Simulation summary

When ordered PbHf0.5Ti0.5O3 [Fm-3m] (under biaxial strain of -1% in the (001) plane) is calculated with DFT-LDA, the calculated energy band gap is 2.34 eV. We ran DFT (PBEsol) on SnCd3Zn3Se7 [R3m] and found that its calculated energy band gap is 0.52 eV.